Simulation summary

Within r²SCAN, Fe₄₉Co₂₇Al₁₀B₁₄ amorphous alloy (remark: a learned potential made the glass) is found to have a ρ of 7.210 g/cm3, an average atomic coordination of 12.3, an average nearest-neighbor bond length of 2.498 Å and a formation energy E_f of -0.0206 eV/atom.

amorphous Ge32Te43Se25 was studied in r²SCAN+rVV10 (remark: a learned potential made the glass), where its ρ equals 4.970 g/cm3, its elastic modulus (E) equals 19.9 GPa, its average atomic coordination equals 2.67, its average nearest-neighbor bond length equals 2.558 Å and its formation energy E_f equals -0.0386 eV/atom.